- ZrNiSi2 (space group Pmn21): DFT-LDA electronic DOS in a window of about ±0.2 eV centered on the Fermi energy 0.283 states/eV per atom
- monoclinic PtNiGeSi (010) surface (space group #11), 3.5 Å film: r²SCAN electronic DOS in a window of about ±0.2 eV centered on the Fermi energy 0.329 states/eV per atom
- SnP (space group I4mm): WC electronic DOS in a window of about ±0.2 eV centered on the Fermi energy 0.250 states/eV per atom, avg. Fermi velocity v$_{F}$ 13.56 10⁵ m/s
- rocksalt YSb (001) surface (space group #225), 18.4 Å film: GGA-PBE electronic DOS in a window of about ±0.2 eV centered on the Fermi energy 0.123 states/eV per atom
- tetragonal RuNiSi$_{4}$ (space group #123): r²SCAN electronic DOS in a window of about ±0.2 eV centered on the Fermi energy 0.359 states/eV per atom
- rhombohedral CuZn (10$\bar{1}$0) surface (space group #166), 5.3 Å film: GGA-PBE (remark: doubtful) electronic DOS in a window of about ±0.2 eV centered on the Fermi energy 0.345 states/eV per atom
- tetragonal Ti$_{2}$HfCN$_{2}$ (110) surface (space group #139), 6.6 Å film: RPBE electronic DOS in a window of about ±0.2 eV centered on the Fermi energy 0.280 states/eV per atom
- orthorhombic RuCoNiGe$_{6}$ (110) surface (space group #44), 13.1 Å film: GGA-PBEsol electronic DOS in a window of about ±0.2 eV centered on the Fermi energy 0.493 states/eV per atom